Calculated properties

Calculations on AlO₃Y [P6₃cm, no. 185] with r²SCAN yield a density of 4.67 g/cm³, an energy above the convex hull of competing phases of 97 meV atom⁻¹ and a cohesive energy (E_coh) of 6.79 eV atom⁻¹. When AlO3Y (Pnma) is measured, the density is 5.37 g/cm³ (298 K, Ce-activated).
With r²SCAN, we obtain for Hg2Al2Hf9N6 [P-3m1] a density of 12.66 g/cm³, an energy above the convex hull of competing phases of 33 meV atom⁻¹, a cohesive energy (E_coh) of 6.26 eV atom⁻¹ and a density of states at the Fermi energy of 0.25 per eV per atom.
With r²SCAN, we obtain for CuMg2P2N5 [Cmc21] a density of 3.74 g/cm³ and a cohesive energy (E_coh) of 4.59 eV atom⁻¹.
Calculations on half-Heusler IrMnSb with r²SCAN yield a density of 10.71 g/cm³, an energy above the convex hull of competing phases of 32 meV atom⁻¹, a cohesive energy (E_coh) of 4.67 eV atom⁻¹ and a density of states at the Fermi energy of 0.52 per eV per atom.
With r²SCAN, we obtain for Gd₂O₇Zr₂ [Cc, no. 9] a density of 6.91 g/cm³, an energy above the convex hull of competing phases of 5 meV atom⁻¹ and a cohesive energy (E_coh) of 7.33 eV atom⁻¹.
Calculations on GaLi₃O₃ [R3̄, no. 148] with r²SCAN+rVV10 yield a density of 3.83 g/cm³, an energy above the convex hull of competing phases of 95 meV atom⁻¹ and a cohesive energy (E_coh) of 4.41 eV atom⁻¹.
With r²SCAN, we obtain for BN [R3m] a density of 3.50 g/cm³, an energy above the convex hull of competing phases of 74 meV atom⁻¹ and a cohesive energy (E_coh) of 6.80 eV atom⁻¹. As measured, BN (phase not stated) has a density of 2.27 g/cm³ (theoretical full density, non-cubic form) and a cohesive energy of 6.68 eV per atom (tetrahedrally bonded form).
Calculations on Fe₂GaPt [F4̄3m, no. 216] with r²SCAN yield a density of 11.79 g/cm³, an energy above the convex hull of competing phases of 48 meV atom⁻¹, a cohesive energy (E_coh) of 4.78 eV atom⁻¹ and a density of states at the Fermi energy of 0.46 per eV per atom.
With r²SCAN, we obtain for Pd20Te7 [R-3] a density of 10.80 g/cm³, an energy above the convex hull of competing phases of 0 meV atom⁻¹, a cohesive energy (E_coh) of 3.91 eV atom⁻¹ and a density of states at the Fermi energy of 0.47 per eV per atom.
With r²SCAN+rVV10, we obtain for Bi6Mo2O15 [P1] a density of 8.02 g/cm³ and a cohesive energy (E_coh) of 4.65 eV atom⁻¹. When Bi6Mo2O15 (P2/c) is measured, the density is 7.6 g/cm³ (single crystal).
Calculations on C₂Hg₂Ta₃ [P3̄m1, no. 164] with r²SCAN yield a density of 15.39 g/cm³, a cohesive energy (E_coh) of 6.08 eV atom⁻¹ and a density of states at the Fermi energy of 0.413 per eV per atom.
Calculations on AlBeCoNi [F4̄3m, no. 216] with r²SCAN yield a density of 6.21 g/cm³, an energy above the convex hull of competing phases of 63 meV atom⁻¹, a cohesive energy (E_coh) of 4.63 eV atom⁻¹ and a density of states at the Fermi energy of 0.26 per eV per atom.